crystal  space group  system  functional  remark  result
reaction AlH2(hfac)* → AlH(hfac)* + H* on Ru(0001)  -  hfac: hexafluoroacetylacetonate  rev-vdW-DF2  this method missed its lab check  forward activation barrier from the adsorbed reactant 0.00 eV; E<sub>TS</sub> relative to the gas-phase reactant -3.79 eV
diamond cubic elemental silicon  Fd-3m  Hf<sub>i</sub> migration, path: the lowest for long-range travel, charge +1  r2SCAN meta-GGA  a change of spin could lower the barrier; this method missed its lab check  migration energy E<sub>m</sub> at ΔV/V<sub>0</sub> = -1.5% (hydrostatic) 2.553 eV; migration energy E<sub>m</sub> at ΔV/V<sub>0</sub> = +1.5% (hydrostatic) 2.382 eV; migration energy at -2% biaxial strain in the (001) plane for the most favorable orientation 2.488 eV; migration energy at +2% biaxial strain in the (001) plane for the most favorable orientation 2.216 eV; migration energy at -1% strain under uniaxial stress along [110], most favorable orientation 2.441 eV; migration energy at +1% strain under uniaxial stress along [110], most favorable orientation 2.382 eV
silyl-transfer reaction Sn(CH<sub>3</sub>)<sub>4</sub> + SiH<sub>4</sub> → Sn(SiH<sub>3</sub>)(CH<sub>3</sub>)<sub>3</sub> + CH<sub>4</sub> in the gas phase  -  -  ωB97X-D3(BJ)  -  Sn–Si internuclear separation for the new bond in the first-listed product 2.54 Å; first-product Mayer bond order for the newly created Sn–Si bond 0.88; net atomic charge of Sn in the first product by Hirshfeld partitioning 0.41 e; new H–C bond length in the second product 1.10 Å; Mayer bond order of the new H-C bond in the second product 1.00
SiH<sub>3</sub>N(CH<sub>3</sub>)<sub>2</sub>* → N(CH<sub>3</sub>)<sub>2</sub>* + SiH<sub>3</sub>* on the Si-terminated (10-11) surface of hexagonal MoSi<sub>2</sub>  -  -  rev-vdW-DF2  -  d<sub>TS</sub>(N-Si), breaking bond 2.00 Å; imaginary frequency of the transition state (magnitude, rigid slab) 218 cm-1; net Bader charge of the adsorbate at the transition state -0.25 e; ZPE correction to E<sub>a</sub>,fwd -0.02 eV
amorphous gallium zinc oxide with an atomic Ga:Zn ratio of 5:1  -  O vacancy (charge +1; the missing O was bonded to 3 Ga and 1 Zn; nearest metals Ga at 1.6 Å, Zn at 2.2 Å, Ga at 2.5 Å, Ga at 2.5 Å and Ga at 3.2 Å)  LAK on r2SCAN geometries  not checked against measurements; a learned potential made the glass; this form is never the stable one in HSE06  rms width of the whole ESR spectrum from In, Ga and H hyperfine coupling 141.2 mT; square root of the second central moment of the full EPR spectrum due to In, Ga and H hyperfine interactions without the nucleus contributing most 5.8 mT; spin participation number divided by the number of atoms in the cell (N ≈ 170) 0.025
polar orthorhombic ZrO<sub>2</sub> containing Si on 3.12% of cation sites and uncompensated V_O on 3.12% of O sites  -  fully relaxed, single Zr<sub>31</sub>SiO<sub>62</sub> SQS  GGA-PBEsol  not checked against measurements  bulk modulus (Voigt–Reuss–Hill average) 199 GPa; shear modulus (Voigt–Reuss–Hill average) 95 GPa
near-interface regular oxygen atom, a-Al<sub>2</sub>O<sub>3</sub> on a-InGa<sub>3</sub>Zn<sub>2</sub>O<sub>8</sub>  -  1.9 Å into the amorphous Al2O3 from interface 2, total charge +1, reaction: O-H → H on another O, sought towards the channel's middle  HSE06 + transition-state theory with a kT/h prefactor  one path at one site in one model; not checked against measurements  lg(k<sub>f</sub>/s⁻¹), ZPE-corrected, at 125 °C 7.9; lg(k<sub>f</sub>/s⁻¹), ZPE-corrected, at 400 °C 10.2
rock-salt Al<sub>0.67</sub>Sc<sub>0.33</sub>N with 18.8% Ti substitution and 6.25% compensating cation vacancies (both per cation site)  -  fully relaxed, single Al<sub>20</sub>Sc<sub>16</sub>Ti<sub>9</sub>N<sub>48</sub> SQS  r2SCAN+rVV10  -  effective coordination number of scandium 5.8; mean bond distance of Sc to its bonded neighbours 2.172 Å; effective coordination number of aluminum 5.7; mean bond distance of Al to its bonded neighbours 2.059 Å; effective coordination number of titanium 5.4; mean bond distance of Ti to its bonded neighbours 2.057 Å
β-Si<sub>3</sub>N<sub>4</sub>(0001) with NH<sub>2</sub> and NH coverages of 6.0 and 6.0 nm⁻²  -  etch step (*N)2(*NH)SiBr + HF(g) → (*N)2SiBrF···*NH2 (HF adding across the Si-N back bond (to *NH)), cell area 1.50 nm²  HSE06-D3(BJ)//r2SCAN+rVV10  r2SCAN+rVV10 missed its lab check on barriers; a higher saddle may lie on the way  E<sub>act</sub> (adsorbed reactants → TS) 1.56 eV; E(TS) − E(separated reactants) 0.94 eV
the reaction TiBr3* → TiBr2* + Br* on Al-terminated γ-TiAl(110)  -  -  harmonic transition-state theory on optB88-vdW//rev-vdW-DF2  the same calculation in rev-vdW-DF2 missed its lab check on barriers  log10 of the rate constant of the forward reaction in s⁻¹ at 200 °C 9.1; log10 of the rate constant of the forward reaction in s⁻¹ at 300 °C 9.7; log10 of the rate constant of the forward reaction in s⁻¹ at 400 °C 10.1; log10(k<sub>rev</sub>/s⁻¹) at 300 °C, per site at unit coverages 11.6
B2 ScAg  Pm-3m  r2SCAN structure  HSE06 + Boltzmann transport with a constant mean free path  the same calculation in r2SCAN missed its lab check  apparent carrier density 1/(e·abs(⟨R<sub>H</sub>⟩)) at 295 K 11.3 ×10²² cm⁻³; ratio of Hall mobility to mean free path (in nm) at 295 K 0.589 cm²/Vs
the aqueous cleavage of the Si-N bond of Si(NH2)2(OH)-NHSiH3 (a cluster model of silicon nitride) by water (helped by NH4⁺)  -  3 further explicit waters, etchant at 1 mol/L, associative path  LC-ωPBE-D3(BJ)/SMD//B3LYP-D4  this method missed its lab check; in ωB97M-V/SMD it lies below a neighboring minimum, so is no barrier from that side  free energy of the H-transfer transition state TS3 relative to the isolated reactants at 25 °C -5.3 kJ mol⁻¹
NiSi2  Fm-3m  free-standing 0.62 nm thick (111) film, 6 atomic layers, both faces Si-terminated and cut 0.78 Å above the next Ni layer, with 8 F atoms/nm² adsorbed in an ordered layer on the top face, 300 K, current along [1-21]  RPBE on rescaled r2SCAN geometries  not checked against measurements  ballistic conductance divided by width (G<sub>b</sub>/W) 5.56 G₀/nm; area-specific ballistic conductance G<sub>bal</sub>/A 0.681 ×10¹⁵ S/m²; ballistic G/A as a fraction of the bulk value 1.10; σ/σ<sub>bulk</sub> (same constant τ) 1.08
zinc-blende aluminium arsenide  -  substitutional oxygen impurity at the arsenic site  HSE06 hybrid DFT  -  shortest O–Al bond length, q = +1 1.94 Å; off-centre displacement of the O atom at charge +1 0.56 Å; shortest O–Al bond length, q = 0 1.92 Å; off-centre displacement of the O atom at charge 0 0.63 Å; shortest O–Al bond length, q = -1 1.85 Å; off-centre displacement of the O atom at charge -1 0.83 Å
antiferroelectric lead zirconium oxide  -  substitutional tin impurity at the lead site, at the 4g position with 4 O nearest neighbors at 2.50 Å on average  HSE06 hybrid DFT  the host's gap is unsure  (0/+2) charge transition level above the VBM 1.40 eV; (0/+2) charge transition level below the CBM 2.49 eV
He–Cu pair (neutral atoms, isolated)  -  energies in the center-of-mass system, collision at zero impact parameter, lowest state found  scalar-relativistic Hartree-Fock  not checked against measurements  classical turning point at 1 eV 1.720 Å; classical turning point at 3 eV 1.283 Å; classical turning point at 10 eV 0.995 Å; classical turning point at 30 eV 0.769 Å; classical turning point at 100 eV 0.535 Å; classical turning point at 300 eV 0.3632 Å
tungsten hemicarbide (W<sub>2</sub>C)  P-31m  H<sub>i</sub> migration  RPBE on rescaled r2SCAN geometries  not checked against measurements; reaching this path from the most stable site may cost more  migration energy for three-dimensional diffusion excluding zero-point energy 0.91 eV; 3D diffusion barrier with r2SCAN zero-point correction 1.02 eV
ionizing electron–ZnCl<sub>2</sub>(AsH<sub>3</sub>) collision in the gas phase that yields the ZnCl<sub>2</sub> cation, a neutral AsH<sub>3</sub> fragment and 2 free electrons  -  -  PBE0-D3(BJ)//ωB97X-D3(BJ)  not checked against measurements  thermodynamic threshold (T = 0 K) 11.79 eV
gas-phase H<sub>2</sub>O⁺ formation via e⁻ + Fe(CO)<sub>3</sub>(OH<sub>2</sub>) → Fe(CO)<sub>3</sub> + H<sub>2</sub>O⁺ + 2e⁻  -  -  B2GP-PLYP-D3(BJ)//ωB97X-D3(BJ)  not checked against measurements; spin-contaminated  thermodynamic threshold (T = 0 K) 12.78 eV
amorphous SiO2 with 4.1 OH per nm²  -  reaction O-H* + Hf(NO3)4 → O-Hf(NO3)3* + HNO3 at a full inhibitor layer of bis(dimethylamino)dimethylsilane (bound by SiMe2(NMe2)2 + H* → SiC4H12N* + C2H7N; 2.1 per nm²), less one molecule per cell,, 1.45 nm² cell  optB88-vdW//r2SCAN+rVV10  not checked against measurements; one patch of a glass that a learned potential made; the reference layer relaxed to a lower form; the slab has a lower form  apparent barrier (transition state vs. separated reactants) -0.76 eV; surface reaction barrier starting from the adsorbed state 0.34 eV; change in transition-state energy on inhibition, inhibited minus uninhibited, most favourable site on each surface -0.25 eV; ΔE, separated reactants → adsorbed products -0.77 eV; reaction energy to the fully separated products, referenced to the separated reactants -0.21 eV
tetragonal (P42/nmc) ZrO2 with Al on 6.25% of the cation sites and compensating vacancies on 1.56% of the O sites  -  clamped to the polar phase's (111) plane at 0% biaxial strain, in its own lowest orientation, one quasi-random Zr30Al2O63 cell  HSE06 on r2SCAN+rVV10 geometries  the same calculation in r2SCAN+rVV10 missed its lab check  relative energy (polar Pca2_1 film = 0) 6.1 meV per formula unit
a-SiBCN containing 8 at.% H (Si<sub>28</sub>B<sub>24</sub>N<sub>54</sub>C<sub>8</sub>H<sub>10</sub> cell)  -  reaction B-C + NH3 → B-NH2 + H-C of one molecule with one B-C bond, one typical scissile bond (1.57 Å), attack at B bearing 2 N and 1 C, leaving-group C attached to 2 B and 2 Si at 108°, 113° and 114° to the scissile bond  PBE0-D3(BJ) on r2SCAN+rVV10 geometries  not checked against measurements; the glass is a bond-switching model; this glass's gap and easiest reactions may be those of defects  E(pre-reaction complex) − E(empty glass) − E(free molecule) -0.55 eV
zincite (zinc monoxide)  -  complex of a substitutional nitrogen impurity at the oxygen site and a substitutional silicon impurity at the zinc site, charge +1, atom: Si with 1 N at 1.69 Å and 3 O at 1.69 Å, part of the defect  PBEsol ΔSCF on r2SCAN geometries  such values missed their lab check; the frozen core may make Si's shifts 10 to 20% too large  ΔE<sub>B</sub>(Si 2p) relative to Si_Zn (q = +2) -1.02 eV
BCl<sub>3</sub> on O-terminated TiN(111), with 1 ML O in the next-layer N sites and 1/3 of the O atoms capped by H  -  non-dissociative adsorption, θ = 1.08 nm⁻²  r2SCAN+rVV10  an idealized termination  surface deformation energy 0.85 eV; molecular deformation energy on adsorption 2.32 eV; interaction energy of adsorbate and substrate frozen in their adsorbed geometries -4.50 eV; E<sub>ads</sub>,nl (nonlocal dispersion part of the adsorption energy) -0.42 eV; zero-point vibrational energy difference upon adsorption 0.03 eV; highest harmonic wavenumber of the adsorbate 858 cm-1
a shorted capacitor of tetragonal (P4mm) BaTiO3 (001) between Pt(001) electrodes  -  21 cation planes thick, ending in TiO2, fcc Pt strained to fit the film, abrupt single-domain model  r2SCAN+rVV10  not checked against measurements  ε<sub>zz</sub> at the film center (relative to bulk at the same in-plane lattice) -0.5 %; avg. out-of-plane polar cation–anion offset (bulk) 0.14 Å
amorphous Si2N2O with 1.7 NH2, 3.4 OH and 3.4 NH per nm²  -  band of the scissor of NH2 bonded to Si (2 modes per cell), 1.2 nm² cell  rev-vdW-DF2  not checked against measurements; one small patch, and a learned potential made the glass  infrared intensity I<sub>⊥</sub> (per cell, field perpendicular to the surface plane) 63 km/mol
m-zirconium oxide  -  carbon interstitial, charge -1, spin 1/2, about C1 symmetry, nucleus: O with 4 Zr at 2.16 to 2.31 Å, 2.69 Å from the atom with the most spin  r2SCAN on HSE06 geometries  this charge is never the stable one; in a test radical the isotropic part was over 25% off the all-electron value  isotropic ¹⁷O hyperfine constant A<sub>iso</sub> -21.5 MHz; ¹⁷O axial hyperfine parameter b with A∥ = a + 2b -6.04 MHz
Pd–Pt pair (neutral atoms, isolated)  -  lowest state found, E(AB) − E(A) − E(B)  scalar-relativistic MP2  not checked against measurements; lacks spin-orbit coupling, which matters here  pair interaction energy at an interatomic distance of 1.8 Å 3.580 eV; pair interaction energy at an interatomic distance of 2 Å -0.489 eV; pair interaction energy at an interatomic distance of 2.2 Å -1.448 eV
gas-phase dissociative ionization e⁻ + ZnEt(NHMe) → Zn(NHMe) + C2H5⁺ + 2 e⁻  -  -  CCSD(T)//ωB97X-D3(BJ)  not checked against measurements  thermodynamic threshold (T = 0 K) 11.22 eV
iridium adatom on the (331) face of fcc iridium  -  larger 180-site slab cell, bulk-terminated surface  GGA-PBEsol  not checked against measurements  formation energy relative to the bulk 0.86 eV
polar orthorhombic (Pca21) HfO2 with Fe on 6.25% of the cation sites and compensating vacancies on 1.56% of the O sites  -  stress-free, one quasi-random Hf30Fe2O63 cell  r2SCAN+rVV10  -  Bader charge of Fe (average) 1.86 e; Bader charge of Hf (average) 2.73 e; Bader charge of O (average) -1.36 e
the gas-phase protolysis Mo(CH2CHCH2)Cp(CO)2 + HI → Mo(CH2CHCH2)I(CO)2 + CpH  -  -  ωB97X-D3(BJ)  -  Mo–I internuclear separation for the new bond in the first-listed product 2.60 Å; first-product Mayer bond order for the newly created Mo–I bond 1.07; net atomic charge of Mo in the first product by Hirshfeld partitioning 0.42 e; new H–C bond length in the second product 1.11 Å; Mayer bond order of the new H-C bond in the second product 0.92